Calculated properties

aqueous-phase Si-H bond rupture in the silicon model Si(SiH3)2(OH)-H by H3O⁺-driven acid hydrolysis, extra explicit H2O: 3, etchant: 1 mol/L, pathway: direct, no adduct; PBE0-D3(BJ)/SMD//B3LYP-D4 (remark: this method missed its lab check; probably too high, as the hydronium must stay beside the bond); Δ‡G at 25 °C (greatest increase from the reactants or any preceding local minimum): 108.3 kJ/mol; log10 of the Eyring rate constant per bond (s⁻¹) at 25 °C and 1 M etchant: -6.2
the aqueous cleavage of the Si-Ge bond of Si(GeH3)(OH)2-GeH3 (a cluster model of SiGe) by HF, no further explicit waters, etchant at 1 mol/L, direct path with no adduct; LC-ωPBE-D3(BJ)/SMD//B3LYP-D4 (remark: this method missed its lab check; ωB97M-V's barriers for Ge and SiGe are far above those from measured etch rates); Δ‡G at 25 °C (greatest increase from the reactants or any preceding local minimum): 159.5 kJ/mol; log10 of the Eyring rate constant per bond (s⁻¹) at 25 °C and 1 M etchant: -15.2
water-induced Si–N bond scission in aqueous SiF3-NHBH2 (a molecular model of SiBN), extra explicit H2O: 3, medium: pure water, path: associative, not the lowest found; DLPNO-CCSD(T)/CBS//B3LYP-D4 plus ωB97M-V/SMD solvation (remark: this method missed its lab check; rough, as a constrained structure stands in for a saddle; a structure keeps a stray imaginary mode; ωB97M-V's Si-N barriers are far below those from measured etch rates); Δ‡G at 25 °C (greatest increase from the reactants or any preceding local minimum): 61.9 kJ/mol
the aqueous cleavage of the Si-O bond of Si(OH)F2-OH by HF with HCl, 3 further explicit waters, etchant at 1 mol/L, its parts already together, associative path; ωB97M-V/C-PCM//B3LYP-D4 (remark: this method missed its lab check); Δ‡G at 25 °C (greatest increase from the reactants or any preceding local minimum): 46.0 kJ/mol; base-10 logarithm of the per-bond Eyring rate in s⁻¹ at 25 °C and a pre-associated etchant concentration of 1 mol L⁻¹: 4.7
breaking of the Si–H bond in SiH2(OH)-H by aqueous OH⁻, 3 additional explicit waters, etchant concentration 1 mol/L, associative mechanism, alternative to the lowest-energy path located; DLPNO-CCSD(T)/CBS//B3LYP-D4 plus ωB97M-V/SMD solvation (remark: this method missed its lab check); Δ‡G at 25 °C (greatest increase from the reactants or any preceding local minimum): 73.0 kJ/mol
NH4⁺-assisted cleavage by F⁻ of the Si–Ge bond in a Si(OH)3-GeH3 cluster representing SiGe in water, 3 more waters included explicitly, 1 mol dm⁻³ etchant with its components already associated, proceeds associatively; PBE0-D3(BJ)/SMD//B3LYP-D4 (remark: this method missed its lab check; ωB97M-V's barriers for Ge and SiGe are far above those from measured etch rates); Δ‡G at 25 °C (greatest increase from the reactants or any preceding local minimum): 38.2 kJ/mol; base-10 logarithm of the per-bond Eyring rate in s⁻¹ at 25 °C and a pre-associated etchant concentration of 1 mol L⁻¹: 6.1
aqueous cleavage of the Si-C bond of SiF3-CH=CH2 (a cluster model of a low-k film, as made or after a plasma) by acid hydrolysis with H3O⁺, plus 3 explicit H2O, etchant conc. 1 M, proceeding associatively; ωB97M-V/C-PCM//B3LYP-D4 (remark: this method missed its lab check; probably too high, as the hydronium must stay beside the bond); Δ‡G at 25 °C (greatest increase from the reactants or any preceding local minimum): 161.4 kJ/mol; log10 of the Eyring rate constant per bond (s⁻¹) at 25 °C and 1 M etchant: -15.5
Al–As oxidation by Br2(aq) in AlAs modeled as the Al(OH)2(H2O)-AsH2 cluster, 3 additional explicit water molecules, 1 M etchant, stepwise oxidation; LC-ωPBE-D3(BJ)/SMD//B3LYP-D4 (remark: this method missed its lab check; rough, as its top isn't a saddle; the metal has fewer neighbors than in many solids, so may react far more easily than its film; the metal may hold too few waters; ωB97M-V's barriers on metals are below measured ones); Δ‡G at 25 °C (greatest increase from the reactants or any preceding local minimum): 3.4 kJ/mol; log10 of the Eyring rate constant per bond (s⁻¹) at 25 °C and 1 M etchant: 12.2
water attack on the Si-O bond of Si(C6H5)(OH)2-OSiH3 that cleaves it with H3PO4 assistance, in aqueous solution (cluster model of a low-k dielectric or silane monolayer), plus 3 explicit H2O, etchant conc. 1 M, proceeding associatively; r2SCAN-D4/SMD//B3LYP-D4 (remark: this method missed its lab check); Δ‡G at 25 °C (greatest increase from the reactants or any preceding local minimum): 74.8 kJ/mol; log10 of the Eyring rate constant per bond (s⁻¹) at 25 °C and 1 M etchant: -0.3
aqueous hydrolysis of the silicon–nitrogen bond by H2O in silicon nitride modeled as the Si(OH)3-NHSiH3 cluster, extra explicit H2O: 6, medium: pure water, path: associative, not the lowest found; LC-ωPBE-D3(BJ)/SMD//B3LYP-D4 (remark: this method missed its lab check; ωB97M-V's Si-N barriers are far below those from measured etch rates); Δ‡G at 25 °C (greatest increase from the reactants or any preceding local minimum): 69.8 kJ/mol
phosphorus–oxygen bond rupture in a cluster model of P2O5–SiO2 glass, PO(OH)2-OSi(OH)3, on reaction with HF in aqueous media, plus 3 explicit H2O, etchant conc. 1 M, proceeding associatively; ωB97M-V/C-PCM//B3LYP-D4 (remark: this method missed its lab check); Δ‡G at 25 °C (greatest increase from the reactants or any preceding local minimum): 120.5 kJ/mol; log10 of the Eyring rate constant per bond (s⁻¹) at 25 °C and 1 M etchant: -8.3
aqueous-phase reaction of F⁻/NH4⁺ with the low-k OSG model cluster Si(OH)F2–CH3 that breaks the Si–C bond, 3 additional explicit water molecules, 1 M preassociated etchant, alternative associative pathway, not the lowest path found; DLPNO-CCSD(T)/CBS//B3LYP-D4 plus ωB97M-V/SMD solvation (remark: this method missed its lab check); Δ‡G at 25 °C (greatest increase from the reactants or any preceding local minimum): 162.8 kJ/mol
aqueous-phase Ge–O hydrolysis of Ge(OH)3-OSiH3, a cluster mimicking the oxide on SiGe, with H3O⁺ as the acid, 2 additional explicit waters, etchant concentration 1 mol/L, associative mechanism, alternative to the lowest-energy path located; LC-ωPBE-D3(BJ)/SMD//B3LYP-D4 (remark: this method missed its lab check; probably too high, as the hydronium must stay beside the bond); Δ‡G at 25 °C (greatest increase from the reactants or any preceding local minimum): 65.4 kJ/mol
the aqueous oxidation of the Si-H bond of Si-H on the dimer of a nine-atom cage cut from Si(100) and capped with H (a cluster model of silicon) by H2SO5, 3 further explicit waters, etchant at 1 mol/L, its parts already together, one-step oxidation; ωB97M-V/SMD//B3LYP-D4 (remark: this method missed its lab check; B3LYP-D4 and ωB97M-V disagree, so the saddle may be misplaced; probably too high, as this functional overestimates saddles with a long O-O bond); Δ‡G at 25 °C (greatest increase from the reactants or any preceding local minimum): 138.3 kJ/mol; base-10 logarithm of the per-bond Eyring rate in s⁻¹ at 25 °C and a pre-associated etchant concentration of 1 mol L⁻¹: -11.4
aqueous reaction in which ClO⁻ oxidizes the silicon–silicon bond of SiHF-Si on an edge of the hydrogen-capped ten-silicon cage representing the silicon (100) face, concerted oxidation pathway, an alternative to the lowest one located, 3 additional explicit waters, etchant concentration 1 mol/L; PBE0-D3(BJ)/SMD//B3LYP-D4 (remark: this method missed its lab check; only the oxidant's O transfer was searched, and its Cl transfer may be much faster); Δ‡G at 25 °C (greatest increase from the reactants or any preceding local minimum): 49.3 kJ/mol
the aqueous oxidation of the Si-C bond of Si(OH)F2-CH3 (a cluster model of a low-k organosilicate) by peracetic acid, 3 further explicit waters, etchant at 1 mol/L, multistep oxidation; ωB97M-V/C-PCM//B3LYP-D4 (remark: this method missed its lab check; probably too high, as this functional overestimates saddles with a long O-O bond); Δ‡G at 25 °C (greatest increase from the reactants or any preceding local minimum): 136.8 kJ/mol; log10 of the Eyring rate constant per bond (s⁻¹) at 25 °C and 1 M etchant: -11.2